AlBaSiH (P3m1, No. 156), (0001) in-plane biaxial strain of -0.8% by PBE -> lowest optical phonon at the zone centre (negative if imaginary) 139.1 cm⁻¹
Mg2PCl (P3m1, No. 156) by PBE -> lowest optical phonon at the zone centre (negative if imaginary) 75.01 cm⁻¹, mean electronic relative permittivity 5.400, long-wavelength refractive index (mean over directions) 2.324
Ru3VTa2Si3 (Amm2, No. 38) by SevenNet-0 (machine-learned potential) -> lowest optical phonon at the zone centre (negative if imaginary) 67.66 cm⁻¹
indium(II) sulfide (InS) (P63/mmc, No. 194) by vdW-DF-cx -> lowest optical phonon at the zone centre (negative if imaginary) 27.69 cm⁻¹
Nb2S5 (I4/mmm, No. 139) by WC -> lowest optical phonon at the zone centre (negative if imaginary) -51.82 cm⁻¹
Mn2K2RbF7 (I4/mmm, No. 139), ε_biax = +1.5% in the (001) plane, all other strains zero by MACE-MPA-0 (machine-learned potential) (remark: not the ground state) -> lowest optical phonon at the zone centre (negative if imaginary) 56.75 cm⁻¹
NbTaZr2N4 (P-6m2, No. 187) by PBE -> lowest optical phonon at the zone centre (negative if imaginary) 91.22 cm⁻¹
ZnLaPO (P4/nmm, No. 129), (100) in-plane biaxial strain of +0.5% by PBE -> lowest optical phonon at the zone centre (negative if imaginary) 55.96 cm⁻¹
α-quartz silicon dioxide (P3221, No. 154), ε_[0001] = +1.5%, uniaxial by PBEsol -> lowest optical phonon at the zone centre (negative if imaginary) 117.2 cm⁻¹, mean electronic relative permittivity 2.466; vs experiment: unstrained SiO2 (α-quartz, P3121): electronic permittivity 2.4
cubic perovskite potassium tin triiodide, at 2 GPa by PBEsol (remark: doubtful: the k-mesh, or the interpolation on it, may be too coarse) -> lowest optical phonon at the zone centre (negative if imaginary) -42.03 cm⁻¹
ordered Hf0.75Zr0.25Se2 (P-4m2, No. 115) by SevenNet-0 (machine-learned potential) -> lowest optical phonon at the zone centre (negative if imaginary) 23.36 cm⁻¹
ordered Sn0.2Si0.8C (R3m, No. 160) by GFN1-xTB (tight binding) -> lowest optical phonon at the zone centre (negative if imaginary) 87.52 cm⁻¹
SnO, sheet by LDA -> lowest optical phonon at the zone centre (negative if imaginary) 112.6 cm⁻¹
Sn2MgCaSrBaO8 (P3m1, No. 156) by MACE-MPA-0 (machine-learned potential) -> lowest optical phonon at the zone centre (negative if imaginary) -178.4 cm⁻¹
2H-WSe2 (P63/mmc), -2.4% biaxial strain in the (0001) plane by PET-OMat-S+D3(BJ) (machine-learned potential) -> lowest optical phonon at the zone centre (negative if imaginary) 21.83 cm⁻¹
ordered In0.5Al0.5N (P3m1, No. 156) by PBE -> lowest optical phonon at the zone centre (negative if imaginary) 143.7 cm⁻¹